Calculated properties

At the harmonic transition-state theory on rev-vdW-DF2 level, the decomposition of adsorbed cyclo[CH$_2$CH$_2$CH$_2$CHCHCH] to adsorbed 1,3-cyclohexadiene and adsorbed H on Ru(10$\bar{1}$1) (chd: 1,3-cyclohexadiene) (remark: this method missed its lab check on barriers) shows a 200 °C forward rate constant, log10(k/s⁻¹) of 13.0, a 300 °C forward rate constant, log10(k/s⁻¹) of 13.1, a 400 °C forward rate constant, log10(k/s⁻¹) of 13.1 and a lg(k$_{rev}$/s⁻¹) at 300 °C, site-normalised, unit coverages of 8.0.
At the harmonic transition-state theory on RPBE//rev-vdW-DF2 level, the B2(a) → 2 B(a) step on a NbSi$_2$(10$\bar{1}$2) slab with Si termination (remark: the surface itself rearranges; a lower path, on which other bonds change too, may exist) shows a 200 °C forward rate constant, log10(k/s⁻¹) of 3.6, a 300 °C forward rate constant, log10(k/s⁻¹) of 5.3, a 400 °C forward rate constant, log10(k/s⁻¹) of 6.5 and a lg(k$_{rev}$/s⁻¹) at 300 °C, site-normalised, unit coverages of -1.2.
According to harmonic transition-state theory on r²SCAN+rVV10//rev-vdW-DF2, the reaction RhCp(CO)2* → Rh(CO)2* + (Cp)* on Rh(111) precovered with 1.9 (Cp) per nm² (supercell area of 1.57 nm²) (remark: the same calculation in rev-vdW-DF2 missed its lab check on clean surfaces' barriers; DFT didn't follow the whole path; the slab's lower magnetic state isn't used; may be too fast, as any rise to the separated fragments isn't counted) has a 200 °C forward rate constant, log10(k/s⁻¹) of 3.9, a 300 °C forward rate constant, log10(k/s⁻¹) of 5.3, a 400 °C forward rate constant, log10(k/s⁻¹) of 6.3 and a log10 of the reactive sticking coefficient at 300 °C, neglecting site blocking by the layer of 0.0.
At the harmonic transition-state theory on optB88-vdW//rev-vdW-DF2 level, the reaction MoH2Cp2* → MoHCp2* + H* on Mo(110) precovered with 4.6 NH per nm² (supercell area of 1.75 nm²) (remark: the same calculation in rev-vdW-DF2 missed its lab check on clean surfaces' barriers; may be too fast, as any rise to the separated fragments isn't counted) shows a 200 °C forward rate constant, log10(k/s⁻¹) of 11.7, a 300 °C forward rate constant, log10(k/s⁻¹) of 12.0, a 400 °C forward rate constant, log10(k/s⁻¹) of 12.2 and a log10 of the reactive sticking coefficient at 300 °C, neglecting site blocking by the layer of 0.0.
At the harmonic transition-state theory on optB88-vdW//rev-vdW-DF2 level, the reaction CHCHCHCHCH* + O* → CHCHCHCCH* + OH* on the Cu(111) surface (remark: the same calculation in rev-vdW-DF2 missed its lab check on barriers) shows a common logarithm of the rate constant of the forward reaction in s⁻¹ per site, at 200 °C and unit coverages of 1.7, a common logarithm of the rate constant of the forward reaction in s⁻¹ per site, at 300 °C and unit coverages of 3.8, a common logarithm of the rate constant of the forward reaction in s⁻¹ per site, at 400 °C and unit coverages of 5.2 and a lg(k$_{rev}$/s⁻¹) at 300 °C, site-normalised, unit coverages of 1.4.
At the harmonic transition-state theory on optB88-vdW//rev-vdW-DF2 level, Ir(C$_2$H$_4$)$_2$–acac bond cleavage in Ir(C$_2$H$_4$)$_2$(acac)*, leaving Ir(C$_2$H$_4$)$_2$* and acac*, on Ir(111) (acac: acetylacetonate) (remark: the same calculation in rev-vdW-DF2 missed its lab check on barriers; it probably has a faster way to split; DFT didn't follow the whole path) shows a 200 °C forward rate constant, log10(k/s⁻¹) of 8.7, a 300 °C forward rate constant, log10(k/s⁻¹) of 9.5, a 400 °C forward rate constant, log10(k/s⁻¹) of 10.1, a lg(k$_{rev}$/s⁻¹) at 300 °C, site-normalised, unit coverages of 4.2 and a reactive sticking coefficient at 300 °C (log10) of 0.0.
At the harmonic transition-state theory on RPBE//rev-vdW-DF2 level, the reaction Pt(cod)* → Pt(cyclo[CH2CH2CHCHCH2CHCHCH])* + H* on Si-terminated PtSi(011) (axes b < a < c) (cod: 1,5-cyclooctadiene) shows a 200 °C forward rate constant, log10(k/s⁻¹) of -3.0, a 300 °C forward rate constant, log10(k/s⁻¹) of -0.3, a 400 °C forward rate constant, log10(k/s⁻¹) of 1.6 and a lg(k$_{rev}$/s⁻¹) at 300 °C, site-normalised, unit coverages of -0.5.
According to harmonic transition-state theory on optB88-vdW//rev-vdW-DF2, the conversion of adsorbed TiBr$_4$ and adsorbed SiCl$_3$ into adsorbed TiBr$_3$ and adsorbed SiBrCl$_3$ on Si-terminated C54-TiSi$_2$(111) (remark: the same calculation in rev-vdW-DF2 missed its lab check on barriers; close to its periodic image, so may depend on the cell's size; further bonds break past the saddle) has a common logarithm of the rate constant of the forward reaction in s⁻¹ per site, at 200 °C and unit coverages of -3.9, a common logarithm of the rate constant of the forward reaction in s⁻¹ per site, at 300 °C and unit coverages of -1.1, a common logarithm of the rate constant of the forward reaction in s⁻¹ per site, at 400 °C and unit coverages of 0.9 and a lg(k$_{rev}$/s⁻¹) at 300 °C, site-normalised, unit coverages of 4.6.
At the harmonic transition-state theory on r²SCAN+rVV10//rev-vdW-DF2 level, the surface reaction Al(C$_2$H$_5$)$_2$* + TiF$_4$* ⟶ Al(C$_2$H$_5$)$_2$F* + TiF$_3$* on the Al-terminated Al$_3$Ti(110) slab (remark: the same calculation in rev-vdW-DF2 missed its lab check on barriers; further bonds break past the saddle) shows a common logarithm of the rate constant of the forward reaction in s⁻¹ per site, at 200 °C and unit coverages of 5.4, a common logarithm of the rate constant of the forward reaction in s⁻¹ per site, at 300 °C and unit coverages of 6.7 and a common logarithm of the rate constant of the forward reaction in s⁻¹ per site, at 400 °C and unit coverages of 7.5.
According to harmonic transition-state theory on optB88-vdW//rev-vdW-DF2, the reaction SiH$_3$CH$_2$CHCH$_2$(a) → SiH$_2$CH$_2$CHCH$_2$(a) + H(a) on δ-Ni$_2$Si(100), Ni termination, b < a < c axis convention (remark: the same calculation in rev-vdW-DF2 missed its lab check on barriers; it probably has a faster way to split) has a 200 °C forward rate constant, log10(k/s⁻¹) of 13.0, a 300 °C forward rate constant, log10(k/s⁻¹) of 13.0, a 400 °C forward rate constant, log10(k/s⁻¹) of 13.0, a lg(k$_{rev}$/s⁻¹) at 300 °C, site-normalised, unit coverages of 11.7 and a reactive sticking coefficient at 300 °C (log10) of 0.0.
According to harmonic transition-state theory on optB88-vdW//rev-vdW-DF2, the reaction SiCl* + H* → HCl* + Si* on Mo/Si-terminated tetragonal MoSi2(110) (remark: the same calculation in rev-vdW-DF2 missed its lab check on barriers; only an estimate, as no saddle converged) has a common logarithm of the rate constant of the forward reaction in s⁻¹ per site, at 200 °C and unit coverages of 0.3, a common logarithm of the rate constant of the forward reaction in s⁻¹ per site, at 300 °C and unit coverages of 2.5, a common logarithm of the rate constant of the forward reaction in s⁻¹ per site, at 400 °C and unit coverages of 4.1 and a lg(k$_{rev}$/s⁻¹) at 300 °C, site-normalised, unit coverages of 9.7.
At the harmonic transition-state theory on r²SCAN+rVV10//rev-vdW-DF2 level, the reaction AlH2(acac)* → AlH(acac)* + H* on Al-terminated θ-CuAl2(001) (acac: acetylacetonate) (remark: the same calculation in rev-vdW-DF2 missed its lab check on barriers; the surface itself rearranges) shows a 200 °C forward rate constant, log10(k/s⁻¹) of 5.0, a 300 °C forward rate constant, log10(k/s⁻¹) of 6.4, a 400 °C forward rate constant, log10(k/s⁻¹) of 7.4 and a lg(k$_{rev}$/s⁻¹) at 300 °C, site-normalised, unit coverages of 8.7.
At the harmonic transition-state theory on r²SCAN+rVV10//rev-vdW-DF2 level, surface decomposition of CH$_2$CH* to CH$_2$C* + H* on the Si termination of TaSi$_2$(10$\bar{1}$2) (remark: the same calculation in rev-vdW-DF2 missed its lab check on barriers) shows a 200 °C forward rate constant, log10(k/s⁻¹) of 3.8, a 300 °C forward rate constant, log10(k/s⁻¹) of 5.4, a 400 °C forward rate constant, log10(k/s⁻¹) of 6.6 and a lg(k$_{rev}$/s⁻¹) at 300 °C, site-normalised, unit coverages of 4.4.
At the harmonic transition-state theory on optB88-vdW//rev-vdW-DF2 level, the dissociation of adsorbed CH$_2$C(O)CHC(CH$_2$)O into adsorbed CH$_2$CCHC(CH$_2$)O and O on Ni/Si-terminated NiSi(010) (b < a < c setting) (remark: the same calculation in rev-vdW-DF2 missed its lab check on barriers) shows a 200 °C forward rate constant, log10(k/s⁻¹) of -1.2, a 300 °C forward rate constant, log10(k/s⁻¹) of 1.3, a 400 °C forward rate constant, log10(k/s⁻¹) of 3.1 and a lg(k$_{rev}$/s⁻¹) at 300 °C, site-normalised, unit coverages of -5.8.
According to harmonic transition-state theory on rev-vdW-DF2, B–O bond cleavage in adsorbed BO, leaving B* and O*, on CoAl(110) with mixed Al/Co termination (remark: this method missed its lab check on barriers) has a 200 °C forward rate constant, log10(k/s⁻¹) of -3.1, a 300 °C forward rate constant, log10(k/s⁻¹) of -0.4, a 400 °C forward rate constant, log10(k/s⁻¹) of 1.4 and a lg(k$_{rev}$/s⁻¹) at 300 °C, site-normalised, unit coverages of 6.1.